| formula | symmetry | method | remark | result |
|---|---|---|---|---|
| Hf2CrN | R-3m, No. 166 | DFT (r2SCAN) | - | V/N 16.1 Å^3/atom |
| W2IrPt | P4/mmm | PET-OMAD-S (machine-learned potential) | - | bulk modulus B0 326 GPa |
| Na2PbBr4 | Cmmm | WC | - | hole eff. mass (directional harmonic avg.) 1.328 m_0 |
| FeCdSn2SbAs3 | Cm, No. 8 | MS1 | not the ground state | density of states within about 0.2 eV of the Fermi energy 0.148 states/eV per atom; spin polarization around the Fermi energy 1.82 %; largest local spin magnetic moment μ_spin 3.194 Bohr magnetons |